With r2SCAN meta-GGA, we obtain for LaFeGeO5 (C2/c) a density of 5.68 g/cm^3, an energy above the convex hull of competing phases of 21 meV/atom and an atomisation energy per atom of 5.77 eV/atom. Calculations on type-I clathrate Ba4Si23 with r2SCAN meta-GGA yield a density of 3.58 g/cm^3, an energy above the convex hull of competing phases of 74 meV/atom, an atomisation energy per atom of 4.41 eV/atom and a Fermi-level density of states of 0.57 per eV per atom. Calculations on NbSn2Bi (Pbcm) with r2SCAN+rVV10 yield a density of 9.08 g/cm^3, an energy above the convex hull of competing phases of 84 meV/atom, an atomisation energy per atom of 4.10 eV/atom and a Fermi-level density of states of 0.27 per eV per atom. With r2SCAN+rVV10, we obtain for MoAu3P2 (P3) a density of 12.31 g/cm^3, an energy above the convex hull of competing phases of 65 meV/atom, an atomisation energy per atom of 4.31 eV/atom and a Fermi-level density of states of 0.22 per eV per atom.